DFT results

Within r²SCAN, Ca3Zn9In2 (No. 71) is found to have a formation enthalpy of -0.28 eV atom⁻¹. Within r²SCAN, La2IrPd3Ge4 (No. 99) is found to have a formation enthalpy of -0.88 eV atom⁻¹. Ti2AlB2 (No. 127) was studied in r²SCAN, where its formation enthalpy equals -0.76 eV atom⁻¹. YbLuRh4 (No. 216) was studied in r²SCAN, where its formation enthalpy equals -0.72 eV atom⁻¹. Within r2SCAN+rVV10, NbHS2 (R3m) is found to have a formation enthalpy of -1.00 eV atom⁻¹. Within r²SCAN, NaSrAlF6 (No. 33) is found to have a formation enthalpy of -3.84 eV atom⁻¹. V8Co (No. 139) was studied in r²SCAN, where its formation enthalpy equals -0.07 eV atom⁻¹. Within r²SCAN, La2NiIr4Si3 (No. 115) is found to have a formation enthalpy of -0.95 eV atom⁻¹. Within r²SCAN, LiSr2Co2N3 (No. 15) is found to have a formation enthalpy of -0.58 eV atom⁻¹. Within r²SCAN, Sc3Ni3Ga (No. 63) is found to have a formation enthalpy of -0.54 eV atom⁻¹. Within r²SCAN, Sc4Rh7P6 (No. 229) is found to have a formation enthalpy of -1.19 eV atom⁻¹. CaPdO3 (No. 62) was studied in r²SCAN, where its formation enthalpy equals -1.65 eV atom⁻¹. CaAu2Al4Si (No. 129) was studied in r²SCAN, where its formation enthalpy equals -0.57 eV atom⁻¹. V5Ru6Si (P2/m) was studied in r²SCAN, where its formation enthalpy equals -0.44 eV atom⁻¹. Within r2SCAN+rVV10, AuIrF6 (P-1) is found to have a formation enthalpy of -1.40 eV atom⁻¹. Ca2Pt3InGa4 (No. 115) was studied in r²SCAN, where its formation enthalpy equals -0.81 eV atom⁻¹. Within r2SCAN+rVV10, Rb3AgI2 (No. 139) is found to have a formation enthalpy of -1.04 eV atom⁻¹. Ca2NiMnCm2O8 (No. 8) was studied in r2SCAN+U, where its formation enthalpy equals -2.84 eV atom⁻¹. Within r²SCAN, SrPdGa (No. 14) is found to have a formation enthalpy of -0.72 eV atom⁻¹. Mg2MnAsO6 (No. 1) was studied in r2SCAN+U, where its formation enthalpy equals -2.24 eV atom⁻¹. Within r²SCAN, FeNiP (I-4m2) is found to have a formation enthalpy of -0.39 eV atom⁻¹. Within r²SCAN, LaScRuGe2 (I-4m2) is found to have a formation enthalpy of -0.81 eV atom⁻¹. Within r²SCAN, Cs2TiNb6O18 (No. 164) is found to have a formation enthalpy of -2.93 eV atom⁻¹. Y2Cu4InGa3 (P-4m2) was studied in r²SCAN, where its formation enthalpy equals -0.44 eV atom⁻¹. Ti6TaCo5 (No. 71) was studied in r²SCAN, where its formation enthalpy equals -0.26 eV atom⁻¹. Within r2SCAN+U, Ba3Mn2NbO9 (C2/m) is found to have a formation enthalpy of -2.82 eV atom⁻¹. Within r²SCAN, BaSrPt2 (No. 38) is found to have a formation enthalpy of -0.84 eV atom⁻¹. Within r2SCAN+rVV10, PbAtBr2 (No. 12) is found to have a formation enthalpy of -0.73 eV atom⁻¹. PbGe(BO3)2 (No. 148) was studied in r²SCAN, where its formation enthalpy equals -2.11 eV atom⁻¹. HfNbV (No. 74) was studied in r²SCAN, where its formation enthalpy equals 0.03 eV atom⁻¹. Within r²SCAN, Y3Ni2Sn4 (No. 12) is found to have a formation enthalpy of -0.60 eV atom⁻¹. NaSrSb (No. 189) was studied in r2SCAN+rVV10, where its formation enthalpy equals -1.03 eV atom⁻¹.